Simulation summary

With DFT-r2SCAN, we obtain for palladium at the Σ5 (310)[001] symmetric tilt grain boundary in fcc iridium (segregation site: most compressed Ir, boundary area per solute atom = 0.94 nm²) (remark: this method missed its lab check) an impurity segregation energy with respect to the substitutional position in bulk Ir (negative = attractive) of 0.19 eV.
Calculations on aqueous Ta-O scission with NH3 as the etching species (TaO(OH)2-OTaO(OH)2 cluster for Ta2O5) (3 additional explicit water molecules, 1 M etchant, pathway in which the metal first binds the incoming group) with r2SCAN-D4/SMD//B3LYP-D4 (remark: this method missed its lab check; includes the metal's uptake of water; the metal may hold too few waters; forms with a further bridge, which can be much lower, were left out) yield a Gibbs energy of activation for TS1 measured from the separated reactants (Ta-N formation and H transfer, 25 °C) of -37.0 kJ/mol, a ΔG of the intermediate vs. separated reactants (bond intact, new ligand other than H2O on the metal, 25 °C) of -73.2 kJ/mol and a Gibbs free energy of TS2 (Ta–O bond cleavage) relative to the separated reactants at 25 °C of -34.9 kJ/mol.
Calculations on an O atom (bonded to 3 In and 1 Zn; 3.81 Å from the defect) at an O vacancy (charge +2; the missing O was bonded to 1 Ga and 3 Zn; nearest metals Zn at 2.0 Å, Zn at 2.1 Å, Zn at 2.1 Å, Ga at 2.5 Å and Zn at 3.2 Å) in non-crystalline In–Ga–Zn oxide with [In]:[Ga]:[Zn] = 1:3:6 with DFT-r2SCAN (remark: not checked against measurements; a learned potential made the glass; without the cell's charged background, about 0.2 eV higher per unit of positive charge; with the core hole its sign may differ) yield an initial-state ΔBE(O 1s) vs. the O mean in the defect-free film of -0.01 eV and a ΔE_B(O 1s, initial state) with respect to the same site in the defect-free cell of 0.15 eV.
Calculations on the reaction SiH3Cl(g) → SiH3* + Cl* (dissociative adsorption; SiH3 goes to the Ge rest atom and Cl to the Ge adatom) at an adatom and the nearest rest atom (bare Ge and bare Ge) on clean Ge(111)-2×2 with adatoms (1.66 nm² cell) with transition-state theory on r2SCAN+rVV10 (remark: this method missed its lab check on barriers) yield a log10 of the gas-surface reaction rate in s⁻¹ per free site at a reactant gas pressure of 1 Torr and 300 °C of 0.8, a log10 of the gas-surface reaction rate in s⁻¹ per free site at a reactant gas pressure of 1 Torr and 400 °C of 0.9, a log10 of the gas-surface reaction rate in s⁻¹ per free site at a reactant gas pressure of 1 Torr and 500 °C of 1.0, a log10 of the rate coefficient in s⁻¹ for crossing the barrier out of the adsorbed state at 300 °C of 8.0, a log10 of the rate coefficient in s⁻¹ for crossing the barrier out of the adsorbed state at 400 °C of 8.4 and a log10 of the rate coefficient in s⁻¹ for crossing the barrier out of the adsorbed state at 500 °C of 8.7.
Calculations on manganese substituted for nickel at the (101) twin boundary in MnP-structured NiSi (boundary loaded with 0.99 solute atoms per nm²) with r2SCAN + Landauer transport (remark: this method missed its lab check on pure metals' clean boundaries; a lower structure may exist; the solute hardly binds there; the solute's site lies off the boundary plane; the functionals differ widely on the added resistance; what a magnetic solute adds depends strongly on the functional; may not be converged) yield a RA_doped − RA_clean of -0.17 fΩ m², an areal resistance of 1.51 fΩ m², a 1 − T̄ (T̄ = mean electron transmission probability) of 48.5 % and an area-normalized Landauer conductance of 0.3214 ×10¹⁵ S/m².
Calculations on an O atom (bonded to 2 In and 1 Ga; 3.89 Å from the defect) at interstitial H (charge +1; as a hydroxyl; nearest metals Zn at 2.3 Å, In at 2.6 Å, Ga at 2.8 Å, Zn at 2.9 Å and Ga at 2.9 Å) in non-crystalline In–Ga–Zn oxide with [In]:[Ga]:[Zn] = 1:3:2 with HSE06 on r2SCAN geometries (remark: such values missed their lab check; a learned potential made the glass; includes a lasting rearrangement of the glass) yield a NQCC C_Q for ¹⁷O of 5.89 MHz.
Calculations on an O vacancy with added F near the Si4O5N2/Si(001) interface (4.7 angstroms inside the Si4O5N2 (amorphous) from interface 1) with DFT-HSE06 (remark: one site in one model; not checked against measurements) yield a passivation energy E_pass vs. molecular F2 (E_F = E_v + E_g/2 of Si, exothermic if negative) of -5.00 eV and a passivation energy with HF, releasing 1/2 H2 (negative if exothermic, Fermi level at Si midgap) of -2.09 eV.
Calculations on interstitial Co in amorphous WO3 (total charge +3, sample mean over the set of cells) with DFT-r2SCAN (remark: a learned potential made the glass; a saddle is unconfirmed) yield a Bader charge of Co at the transition state of migration of 1.67 e, a transition-state total magnetic moment for migration of 4 μ_B, a nearest-neighbor distance of Co at the transition state of migration of 1.76 Å and an E_strain of the glass (transition state of migration) of 5.28 eV.